Computed values

With HSE06, we obtain for rock-salt scandium(III) nitride [No. 225] a calculated direct gap Eg^dir of 2.00 eV and a D_calc of 4.33 g/cm^3. In the lab, it shows a smallest direct gap of 2.1 eV (rock-salt) and a density of 4.21 g/cm³ (cubic, theoretical (fully dense) density).
Calculations on ordered Cd0.5Zn0.5Te [No. 122] with DD-RSH-CAM with spin-orbit coupling yield a calculated VBM–CBM gap of 2.01 eV.
With r²SCAN+rVV10, we obtain for MgBe2B2 [P-3m1] a ΔEf of 0.49 eV atom⁻¹.
With r²SCAN+U, we obtain for MnO2Sr [No. 166] a volume of 13.8 A^3/atom.
Calculations on the (11-20) facet of AlH12IrY2 [No. 160] with r2SCAN yield an E_vac − E_VBM of 5.76 eV.
With HSE06, we obtain for Cu3KO2 [No. 12] a calculated direct gap Eg^dir of 2.45 eV, a D_calc of 3.86 g/cm^3 and a ΔE vs. competing phases of 4 meV/atom.
Calculations on CdCuHgInTe4 [No. 82] with r2SCAN yield a bulk modulus B0 of 44 GPa.
With r2SCAN, we obtain for GaLaN2 [No. 33] a maximum electromechanical coupling coefficient k_t² of 2.2 %, a maximum longitudinal piezoelectric strain coefficient of 12.9 pC/N, a piezoelectric coefficient e33 along the direction of its maximum of 0.94 C m⁻², a max. clamped-film piezoelectric constant e31,f of 1.47 C m⁻², a maximum piezoelectric voltage constant g33 of 58.0 mV m/N and a maximum energy harvesting figure of merit e31,f²/ε of 10.8 GPa.
With r²SCAN+U, we obtain for Na4Cu6O5 [P31c] a bulk modulus B0 of 38 GPa.
With r²SCAN+U, we obtain for manganese(II) orthogermanate (Mn2GeO4) [No. 55] a calculated VBM–CBM gap of 1.50 eV.
With r2SCAN, we obtain for the (100) surface of Cs2NaErF6 [Fm-3m] (another cut) a surface energy σ of 0.49 J m⁻².
With DD-r²SCANH with spin-orbit coupling, we obtain for Al2AuCuTe4 [No. 121] an offset of the lowest direct gap above the band gap computed with DD-r²SCANH of 0.00 eV.